Computed values

Zr5Hf3N8 in P-6m2, P-6m2 ordering, 12% unlike pairs / DFT-r2SCAN / volume: 11.9 Å3/atom
CoPdPt2Si4 in Pm / PET-OMat-S (machine-learned potential) / Hill-averaged shear modulus GH: 71.25 GPa / E_VRH: 187.7 GPa / polycrystalline Poisson's ratio ν (Hill average): 0.317 / polycrystalline longitudinal elastic wave velocity vl: 5.242 km/s / transverse sound velocity vt of the polycrystalline aggregate: 2.714 km/s / Debye temperature ΘD from the average sound velocity: 372.4 K
NiCo3GeSi3 in R3, shear strain of +2.25% between the [11-20] and [1-100] directions / DFT-PBEsol / mean nearest-neighbour distance: 2.313 Å / shortest center-to-vertex distance in the Co coordination polyhedron: 2.285 Å / first-shell Co bond distance (max.): 2.793 Å
Cd7MgSe8 in P3m1 / DFT-r2SCAN / electron effective mass: 0.11 m_0